DFT results

bare TiN(100), surface Ti atom (bonded to 5 N, and to O of the adsorbate; 0.1 Å below the adsorbate-free surface's top heavy atom) beside intact adsorbed acetic acid, coverage 0.86 per nm² by RPBE ΔSCF on r2SCAN+rVV10 geometries (remark: its lab check passed, but had no case like this) => Ti 2p3/2 chemical shift referenced to the substrate's own Ti 2p3/2 line 0.15 eV
clean C54-TiSi2(001), surface Ti atom (bonded to H and 7 Si, and to C and Al of the adsorbate; 0.1 Å above the adsorbate-free surface's top heavy atom) beside intact adsorbed AlMe2(OiPr), coverage = 0.64/nm2 by PBEsol ΔSCF on r2SCAN+rVV10 geometries (remark: its lab check passed, but had no case like this; the thin slab distorts; the surface is metastable, as it has a lower form; a bond of the surface opens) => Ti 2p3/2 chemical shift referenced to the substrate's own Ti 2p3/2 line 0.51 eV